Within DFT (PBEsol), BiS2 (bismuth disulfide) (C2/m) (carriers: electrons, per-atom: 0.05) is found to have a superconducting temperature with 0.05 electrons per atom of 5.3 K, a superconducting temperature by anisotropic theory with 0.05 electrons per atom of 5.6 K, an electron-phonon coupling λ with 0.05 electrons per atom of 0.81 and a logarithmic mean energy of the phonons that couple with 0.05 electrons per atom of 10.3 meV. Within DFT (PBEsol), GaNOZn (Pca21) (carriers: electrons, per-atom: 0.05) is found to have a superconducting temperature with 0.05 electrons per atom of 0.0 K, a superconducting temperature by anisotropic theory with 0.05 electrons per atom of 0.0 K, an electron-phonon coupling λ with 0.05 electrons per atom of 0.18 and a logarithmic mean energy of the phonons that couple with 0.05 electrons per atom of 37.7 meV. Within DFT (PBEsol), Ba2O7Ta2 (Cmcm) (carriers: electrons, per-atom: 0.05) is found to have a superconducting temperature with 0.05 electrons per atom of 0.1 K, a superconducting temperature by anisotropic theory with 0.05 electrons per atom of 0.3 K, an electron-phonon coupling λ with 0.05 electrons per atom of 0.31 and a logarithmic mean energy of the phonons that couple with 0.05 electrons per atom of 24.9 meV. Au2O4Sr (I41/a) (carriers: electrons, per-atom: 0.05) was studied in DFT (PBEsol), where its superconducting temperature with 0.05 electrons per atom equals 0.8 K, its superconducting temperature by anisotropic theory with 0.05 electrons per atom equals 1.6 K, its electron-phonon coupling λ with 0.05 electrons per atom equals 0.40 and its logarithmic mean energy of the phonons that couple with 0.05 electrons per atom equals 21.8 meV. rhombohedral tetraaluminium tricarbide (carriers: electrons, per-atom: 0.05) was studied in DFT (PBEsol), where its superconducting temperature with 0.05 electrons per atom equals 0.6 K, its superconducting temperature by anisotropic theory with 0.05 electrons per atom equals 0.6 K, its electron-phonon coupling λ with 0.05 electrons per atom equals 0.35 and its logarithmic mean energy of the phonons that couple with 0.05 electrons per atom equals 37.6 meV.